Crystal, Symmetry, Case, Method, Remark, Result
gaseous Mo(O)EtCl, -, name: chloro(ethyl)oxomolybdenum, CCSD(T)//ωB97X-D3(BJ), not checked against measurements; a ground state's spin is unsure, vertical ionization energy 7.67 eV; first adiabatic ionization energy 7.55 eV; VEA 0.50 eV; adiabatic electron affinity (rearranged anion) 2.41 eV
Cu substituting for Ni at the (011) twin boundary in MnP-type NiSi, -, "substituting for Ni 2.7 Å from the boundary plane, one solute atom per 0.66 nm²", r2SCAN, not checked against measurements, "segregation energy E_seg (zero: solute substituting in bulk NiSi, negative: bound) -0.03 eV"
low-density non-crystalline InGaZnO4 (mass density 5.53 g/cm³), -, "O atom (bonded to 1 Ga and 2 Zn; 2.67 Å from the defect) at an O vacancy (charge 0; the missing O was bonded to 1 In, 1 Ga and 1 Zn; nearest metals Zn at 1.4 Å, Ga at 1.7 Å, In at 1.9 Å, Zn at 2.8 Å and Zn at 3.4 Å)", r2SCAN, such values missed their lab check; a learned potential made the glass, ¹⁷O C_Q 5.47 MHz; electric-field-gradient (EFG) asymmetry η 0.37
Se-site Ga in free-standing 2H-WSe2 single layer, -, -, rev-vdW-DF2, such values missed their lab check, (1−/2−) charge transition level above the VBM 2.29 eV; (1−/2−) charge transition level below the CBM -0.69 eV; (-1/-2) charge transition level relative to the vacuum level -3.03 eV
SiO2 on fully strained Si0.75Ge0.25(001) (a∥ = a_Si), -, "Si dangling bond (backed by two Si and one Ge, a model of the Pb1 centre) near the interface, 1.0 Å into the Si0.75Ge0.25 from interface 1, total charge 0, reaction: Si-H + H′2 → Si-H′ + HH′", RPBE, one path at one site in one model; the same calculation in HSE06 missed its lab check, "Ea,fwd 2.43 eV; reverse barrier 2.71 eV; EFS − EIS -0.28 eV"
Al(CH3)2Cl/Mo(321), -, -, detailed balance with unit sticking on r²SCAN+rVV10//rev-vdW-DF2, "the same calculation in rev-vdW-DF2 missed its lab check on binding energies; some starts fell apart, so it may be short-lived", log10 k_des (s⁻¹) at 200 °C -14.3; log10 k_des (s⁻¹) at 300 °C -8.5; log10 k_des (s⁻¹) at 400 °C -4.5
"self-trapped holes (peroxide, charge state +2) in amorphous In-Ga-O (In:Ga = 1:5)", -, "located within a few Å of an O atom contributing to the VBM, whose bonds were originally 1.86 Å to Ga and 2.03 and 2.13 Å to In", HISS, "a learned potential made the glass; not checked against measurements, and a related check on crystals missed; a single hole may be bound too weakly; one site in one model", effective electron correlation energy (U) -0.54 eV
reaction BC* → B* + C* on Si-terminated tetragonal MoSi2(112), -, -, harmonic transition-state theory on RPBE//rev-vdW-DF2, the saddle has no imaginary mode on a rigid slab; the surface itself rearranges, log10(kf/s⁻¹) at 200 °C -7.1; log10(kf/s⁻¹) at 300 °C -3.6; log10(kf/s⁻¹) at 400 °C -1.1
free-standing wurtzite (P6_3mc) ZnO(0001) slab with 7 cation layers, -, clean surface, r²SCAN+rVV10, not checked against measurements, "effective coordination number in cation layer 7, counted from the positively polarized surface 3.7"
interstitial H at the coincidence interface of C54 TiSi2(001) with Ru(0001), -, "one solute atom per 0.79 nm², matched at 1:3 surface cells, rotated by 29.9°, Ru strained by 2% and 1.4%, with a the shortest axis and c the longest", RPBE, "the same calculation in r2SCAN missed its lab check; an idealized interface, with no sites tried inside the Ru; the conductor would break within itself first", "Rice-Wang strengthening energy per solute atom (positive = strengthening, negative = embrittling), solute remaining on the TiSi2 surface -0.66 eV"
gaseous WOI2, -, -, PBE0-D3(BJ), -, "distance from the W center to the coordinated I atom 2.607 Å; distance from the W center to the coordinated O atom 1.667 Å; IAO atomic charge at the W centre 1.06 e; Q_Bader(W), central atom 1.69 e"
(0001)-oriented β-Si3N4 with surface concentrations of 6.0 × 10¹⁴ NH2/cm² and 6.0 × 10¹⁴ NH/cm², -, "surface N atom (bonded to 2 H and Si, and to Hf of the adsorbate; donating an H bond to N; 0.2 Å above the adsorbate-free surface's top heavy atom) beside the adsorbed product of the step N-Hf(NMe2)3* + N2H4 → N-Hf(NMe2)2(NHNH2)* + HNMe2 (earlier: Hf(NMe2)4 binds at N-H and loses NMe2 as HNMe2), adsorption density 0.67 nm⁻²", HSE06 ΔSCF on r²SCAN+rVV10 geometries, "its lab check passed, but had no case like this; the product may have lower forms", "EB(N 1s) (adsorbate-free surface E_vac = 0, calibrated to one experimental line) 402.28 eV; N 1s BE shift from the substrate signal 1.84 eV"
reaction Al(CH3CH(CH2)CH3)2(CH3CH(CH3)O)* → Al(CH3CH(CH2)CH3)2* + CH3CH(CH3)O* on Al-terminated Al3Ti(110), -, -, RPBE//rev-vdW-DF2, this method puts whole depositions too far uphill, ΔEr (each adsorbed species calculated separately) -0.09 eV
silicon (Si), -, "native silicon interstitial (Si_{i}), minimum-energy configuration at every charge state", HSE06, a charge isn't stable at this strain, "formation energy shift for q = -1 at EF = EV under -2% in-plane biaxial strain on (001), energetically preferred orientation 3 meV; formation energy shift for q = -1 at EF = EV under +2% in-plane biaxial strain on (001), energetically preferred orientation -420 meV; formation enthalpy change of the defect in charge state -1 with uniaxial loading along [110] to +1% strain, preferred orientation, Fermi energy at the valence-band edge -126 meV"
a single Cu adatom on bare MgO(100), -, unreacted with the surface, PBEsol, the same calculation in r2SCAN+rVV10 missed its lab check, adsorption energy relative to the isolated gas-phase atom (positive = exothermic) 1.23 eV
wurtzite GaN co-doped with Zn (8.33% of cation sites) and Si (8.33% of cation sites), -, "(0001) film, biaxial strain ε = 0%, one quasi-random cation arrangement in a Ga40Zn4Si4N48 cell", r²SCAN+rVV10, the same calculation in HSE06 missed its lab check, theoretical energy gap (counting any defect levels) 1.99 eV
"an As dangling bond (backed by one As, one Ga and one In) near the interface of Al2O3 on As-terminated In0.5Ga0.5As(001)", -, "1.3 Å into the In0.5Ga0.5As from interface 1, the upper As-terminated (001) face of In0.5Ga0.5As against Al2O3, total charge 0, reaction: As-H + HF → As-F + H2", r2SCAN, one path at one site in one model; an end point may not be fully relaxed; the path dips below its start; not checked against measurements, ΔEIS relative to a lone neutral passivated DB and HF gas -0.12 eV
a-SiO2 with 4.1 OH/nm², -, "etch step (*O)3Si(OH) + HF(g) → (*O)2SiF(OH) + *OH (HF breaking the Si-O back bond), initial d(Si–O) = 1.60, 1.63, 1.64, 1.64 Å at one Si site, 1.45 nm² supercell", RPBE//r²SCAN+rVV10, "not checked against measurements; one patch of a glass that a learned potential made; one site of one small amorphous model; the surface is metastable, as it has a lower form", "ΔE_ads before reaction (negative if bound) -0.27 eV; E(product) − E(separated reactants) -1.05 eV; ΔE_rxn (separated reactants → product, most favourable site found) -1.27 eV"
gas-phase ion-pair dissociation e⁻ + SiCl3(O2CH) → SiCl2(O2CH)⁺ + Cl⁻ + e⁻, -, -, ωB97M-V//ωB97X-D3(BJ), not checked against measurements, thermochemical threshold Eth(0 K) 7.81 eV
isolated neutral Ru–Ru atom pair, -, minimum-energy electronic state among those found, scalar-relativistic r²SCAN, -, energy of the next electron configuration found above the lowest at 0.35 Å separation 0.27 eV; energy of the next electron configuration found above the lowest at 0.4 Å separation 0.34 eV; energy of the next electron configuration found above the lowest at 0.45 Å separation 0.11 eV; energy of the next electron configuration found above the lowest at 0.5 Å separation 0.20 eV; energy of the next electron configuration found above the lowest at 0.6 Å separation 0.45 eV; energy of the next electron configuration found above the lowest at 0.7 Å separation 0.06 eV
unsupported 6-cation-layer (001) slab cleaved from ferroelectric o-Hf0.5Zr0.5O2 (Pca21), -, "[001] polar axis, Hf and Zr on alternating atomic planes, coverage per 26 Å² of 1 OH⁻ (positive face) and 1 H⁺ (negative face)", r²SCAN+rVV10, not checked against measurements, "surface stress fxx (x along the 5.04 Å cell edge, tensile > 0) 2.11 N/m; surface stress τ transverse to the 5.04 Å unit-cell edge (τ > 0 tensile) -0.56 N/m; abs. shear surface stress (along the 5.04 Å cell axis) 2.49 N/m"
alpha-alumina, -, "carbon replacing oxygen (CO), q = -2, without phonon-carrier scattering, orientational average", r²SCAN + T-matrix and Boltzmann transport, this method missed its lab check on dopants that give free carriers; the defect's scattering is probably a little low; the change in the bonds probably reaches beyond the atoms calculated, n_defect for a 10% reduction in κL at 300 K 6.5e+19 per cm³
splitting of SiF(CH3)3* into co-products SiF(CH3)2* and CH3* on the (0001) face of ruthenium, -, -, rev-vdW-DF2, not checked against measurements, ΔEr (each adsorbed species calculated separately) -0.85 eV
gas-phase reaction AlCl3 + HF → AlFCl2 + HCl, -, -, ωB97M(2)//PBE0-D3(BJ), not checked against measurements; the saddle lies below the separated products; the reactants first form a complex; the barrier from the reactants' complex may be much higher, "enthalpy of activation at 298 K (one step, relative to separated reactants) -36.4 kJ mol⁻¹"
CRe2, P6_3/mmc, r2SCAN-relaxed structure, PBEsol + Boltzmann transport with a constant mean free path, not checked against measurements, "Δρ⊥/ρ0 (orbital, averaged over three axes, Bλ = 100 T·nm) 0.12 %; Δρ⊥/ρ0 (orbital, averaged over three axes, Bλ = 1000 T·nm) 7.6 %; orbital contribution to the longitudinal magnetoresistance at Bλ = 100 T nm, averaged over x, y and z 0.039 %; orbital contribution to the longitudinal magnetoresistance at Bλ = 1000 T nm, averaged over x, y and z 2.5 %"
reaction Ru(CO)3(NH3)(g) + e⁻ → Ru(CO)2(NH3)(g) + CO⁺(g) + 2e⁻, -, -, PBE0-D3(BJ)//ωB97X-D3(BJ), not checked against measurements, thermochemical threshold Eth(0 K) 15.80 eV
monoclinic hafnium oxide, P2_1/c, "molybdenum replacing hafnium (MoHf), net magnetization 0 μB (q = +2), 1 μB (q = +1)", HSE06, -, (2+/1+) charge transition level above the VBM 1.93 eV; (2+/1+) charge transition level below the CBM 3.79 eV
aqueous wet-etch step in which water breaks the Si-F bond of the post-halogen-etch silicon model cluster Si(SiH3)3-F, -, "microsolvated by 3 additional waters, in pure water, associative channel", DLPNO-CCSD(T)/CBS//B3LYP-D4 plus ωB97M-V/SMD solvation, this method missed its lab check; the change with temperature is unreliable, log10(k_Eyring/s⁻¹) per bond at 80 °C in pure water -2.9; log10(k_Eyring/s⁻¹) per bond at 160 °C in pure water -1.7
wz-AlN with a cation-site Lu concentration of 8.33%, -, "zero stress, single Al44Lu4N48 SQS, homogeneous polarization switching via the nonpolar h-BN-like phase", r²SCAN+rVV10, -, mean distance moved by the anions relative to the cations 1.161 Å; anion effective charge Z_eff averaged over its displacement -2.98 e
amorphous WO3 with 4.1 OH/nm² (model of the native oxide on W), -, "reaction OH* + AcOH → OAc* + H2O (AcOH = acetic acid), supercell area 1.46 nm², p_gas = 10 Pa", transition-state theory on r²SCAN+rVV10, "this method missed its lab check on sticking probabilities; from a constrained structure, not a true saddle; one patch of a glass that a learned potential made; with estimated vibrations", "log10 of the net rate per site in s⁻¹ at 150 °C, ignoring competing reactions -1.2; log10 of the net rate per site in s⁻¹ at 250 °C, ignoring competing reactions -0.8; log10 of the net rate per site in s⁻¹ at 350 °C, ignoring competing reactions -0.5; log10 of the net rate per site in s⁻¹ at 450 °C, ignoring competing reactions -0.3"
gas-phase reaction Rh(iPr-amd)(CO)2 + H2 → RhH(CO)2 + HiPr-amd, -, "iPr-amd: N,N'-diisopropylacetamidinato", CCSD(T)//PBE0-D3(BJ), not checked against measurements, enthalpy change of the reaction at 298 K 151.9 kJ mol⁻¹
gaseous InH, -, name: indium monohydride, binary-encounter-Bethe (BEB) theory on Hartree-Fock orbitals with an ωB97M-V threshold, not checked against measurements, ⟨σ_ion v⟩ for Maxwellian electrons at kT_e = 2 eV 6.6e-16 m³/s; ⟨σ_ion v⟩ for Maxwellian electrons at kT_e = 3 eV 3.4e-15 m³/s; ⟨σ_ion v⟩ for Maxwellian electrons at kT_e = 5 eV 1.5e-14 m³/s; ⟨σ_ion v⟩ for Maxwellian electrons at kT_e = 10 eV 5.3e-14 m³/s